Computed values

Ta3VCr7Al in P3m1 / r2SCAN / mass density 10.04 g/cm3 / decomposition energy ΔE_d (compound minus competing phases) 155 meV per atom / E_coh 4.66 eV/atom / density of states at the Fermi level 0.66 per eV per atom
La2Al7 in P-3m1 / r2SCAN / mass density 4.06 g/cm3 / decomposition energy ΔE_d (compound minus competing phases) 33 meV per atom / E_coh 4.06 eV/atom / density of states at the Fermi level 0.34 per eV per atom
WCd7Zn8Si16P32 in I-4 / r2SCAN / mass density 3.81 g/cm3 / decomposition energy ΔE_d (compound minus competing phases) 57 meV per atom / E_coh 3.58 eV/atom
YMnW2O8 in P-1 / r2SCAN+U / mass density 7.29 g/cm3 / decomposition energy ΔE_d (compound minus competing phases) 31 meV per atom
Sc3Se in Pnma / r2SCAN+rVV10 / mass density 4.10 g/cm3 / decomposition energy ΔE_d (compound minus competing phases) 20 meV per atom / E_coh 4.75 eV/atom / density of states at the Fermi level 0.27 per eV per atom
PrScO3 in Pnma / HSE06 / mass density 5.94 g/cm3 / decomposition energy ΔE_d (compound minus competing phases) -41 meV per atom [expt.: density = 5.965 g/cm³ (perovskite, from unit-cell volume)]
cadmium metagermanate (CdGeO3) in C2/c / r2SCAN / mass density 5.94 g/cm3 / decomposition energy ΔE_d (compound minus competing phases) 5 meV per atom / E_coh 4.33 eV/atom [expt.: density = 5.7 g/cm³ (diopside type, direct density measurement)]
thallium gallium telluride (TlGaTe2) in I4/mcm / r2SCAN+rVV10 / mass density 7.18 g/cm3 / decomposition energy ΔE_d (compound minus competing phases) -75 meV per atom / E_coh 3.04 eV/atom
CsAgZrTe3 in P21/m / r2SCAN+rVV10 / mass density 5.80 g/cm3 / decomposition energy ΔE_d (compound minus competing phases) -7 meV per atom / E_coh 3.86 eV/atom
Ca3Ga3SbSi2O14 in P321 / r2SCAN / mass density 4.28 g/cm3 / E_coh 5.58 eV/atom
Bi2Ga4O9 in Pbam / r2SCAN+rVV10 / mass density 7.24 g/cm3 / decomposition energy ΔE_d (compound minus competing phases) -17 meV per atom / E_coh 4.75 eV/atom
Pr2NiZn in Amm2 / r2SCAN / mass density 6.88 g/cm3 / decomposition energy ΔE_d (compound minus competing phases) 31 meV per atom / density of states at the Fermi level 0.87 per eV per atom
Nb2Cu in Fmmm / r2SCAN / mass density 8.67 g/cm3 / decomposition energy ΔE_d (compound minus competing phases) 42 meV per atom / E_coh 5.55 eV/atom / density of states at the Fermi level 0.78 per eV per atom
BiAsS3 in Pnma / r2SCAN+D4 / mass density 5.27 g/cm3 / decomposition energy ΔE_d (compound minus competing phases) 51 meV per atom
ordered SiSe0.5S0.5 in Pmc21 / r2SCAN+D4 / mass density 3.36 g/cm3 / decomposition energy ΔE_d (compound minus competing phases) 427 meV per atom
MnCo5 in Cmmm / r2SCAN / mass density 8.55 g/cm3 / decomposition energy ΔE_d (compound minus competing phases) 76 meV per atom / E_coh 4.48 eV/atom / density of states at the Fermi level 0.67 per eV per atom
Ag2S3 in Fdd2 / r2SCAN / mass density 4.39 g/cm3 / decomposition energy ΔE_d (compound minus competing phases) 85 meV per atom / E_coh 2.91 eV/atom
Cu2ZnSiTeS3 in Cm / r2SCAN / mass density 4.65 g/cm3 / decomposition energy ΔE_d (compound minus competing phases) 50 meV per atom / E_coh 3.65 eV/atom
CdAlAsSe in R3m / r2SCAN+rVV10 / mass density 4.86 g/cm3 / decomposition energy ΔE_d (compound minus competing phases) 10 meV per atom / E_coh 3.36 eV/atom
NiSe in R-3m / r2SCAN+rVV10 / mass density 6.91 g/cm3 / decomposition energy ΔE_d (compound minus competing phases) 142 meV per atom / E_coh 4.02 eV/atom / density of states at the Fermi level 0.52 per eV per atom [expt.: NiSe (phase not stated): density = 7.2 g/cm³ (300 K), cohesive energy = 728 kJ/mol (heats of formation)]
ordered AuIn0.5Ga0.5O2 in P-3m1 / r2SCAN / mass density 9.99 g/cm3 / decomposition energy ΔE_d (compound minus competing phases) 70 meV per atom / E_coh 4.13 eV/atom
Sc4Ge3 in I-43d / r2SCAN+rVV10 / mass density 4.74 g/cm3 / decomposition energy ΔE_d (compound minus competing phases) -2 meV per atom / E_coh 5.10 eV/atom / density of states at the Fermi level 0.11 per eV per atom
praseodymium disilicide (PrSi2) in I41/amd / r2SCAN / mass density 5.15 g/cm3 / decomposition energy ΔE_d (compound minus competing phases) 10 meV per atom / density of states at the Fermi level 0.46 per eV per atom [expt.: density = 5.46 g/cm³ (tetragonal, 298 K)]
hexagonal ErGaO3 / r2SCAN / mass density 7.90 g/cm3 / decomposition energy ΔE_d (compound minus competing phases) 23 meV per atom
Sr16Nb7AsO24N8 in Amm2 / r2SCAN / mass density 5.33 g/cm3 / decomposition energy ΔE_d (compound minus competing phases) 32 meV per atom / E_coh 5.86 eV/atom
LiWSbO6 in Pna21 / r2SCAN / mass density 6.08 g/cm3 / decomposition energy ΔE_d (compound minus competing phases) 170 meV per atom / E_coh 5.13 eV/atom
Ag2Au2Zn in C2/m / r2SCAN / mass density 13.38 g/cm3 / E_coh 2.91 eV/atom / density of states at the Fermi level 0.268 per eV per atom
ordered In0.75Ga0.25Sb in P-43m / r2SCAN+rVV10 / mass density 5.66 g/cm3 / decomposition energy ΔE_d (compound minus competing phases) 12 meV per atom / E_coh 2.96 eV/atom
Ba4Pt3O9 in P1 / r2SCAN+rVV10 / mass density 8.46 g/cm3 / decomposition energy ΔE_d (compound minus competing phases) -24 meV per atom / E_coh 5.29 eV/atom
lithium magnesium borate (LiMgBO3) in C2/c / r2SCAN / mass density 2.64 g/cm3 / decomposition energy ΔE_d (compound minus competing phases) -8 meV per atom / E_coh 5.70 eV/atom
Ca2HfO4 in Pbam / r2SCAN / mass density 5.84 g/cm3 / decomposition energy ΔE_d (compound minus competing phases) 3 meV per atom / E_coh 6.65 eV/atom
μ-Nb7Fe6 / r2SCAN / mass density 8.37 g/cm3 / decomposition energy ΔE_d (compound minus competing phases) 10 meV per atom / E_coh 5.63 eV/atom / density of states at the Fermi level 0.72 per eV per atom